cubic TiC in No. 225, S(i), most stable configuration, S chemical potential from H2S (reactant) and H2 (product) by PBEsol on rescaled r2SCAN geometries (remark: not checked against measurements; the lowest interstitial has a host atom off its site, which may take a high barrier to reach; in the undisturbed crystal it would dissolve less, bind to vacancies much more strongly and perhaps move faster) => dissolution energy neglecting zero-point vibrations 2.88 eV, dissolution energy with r2SCAN zero-point correction 2.82 eV
tetragonal CuAl2 in No. 140, Y(Cu) by r²SCAN (remark: not checked against measurements) => defect formation energy of dissolved Y, chemical potentials fixed by bulk Y and bulk Cu 2.54 eV
TaB2 in P6/mmm, C trapped at a vacancy of Ta, C next to 3 B, host B displaced off the lattice sites, including the vacancy's formation, C taken from CH4 with release of H2, removed Ta referred to the pure element by PBEsol on rescaled r2SCAN geometries (remark: not checked against measurements; the real crystal is probably full of vacancies, unlike this ideal one) => dissolution energy neglecting zero-point vibrations 6.45 eV, dissolution energy with r2SCAN zero-point correction 5.93 eV
cubic Mo3Si in No. 223, P(i), minimum-energy configuration, P uptake from P2 gas by RPBE on rescaled r2SCAN geometries (remark: not checked against measurements) => dissolution energy neglecting zero-point vibrations 4.34 eV, dissolution energy with r2SCAN zero-point correction 4.39 eV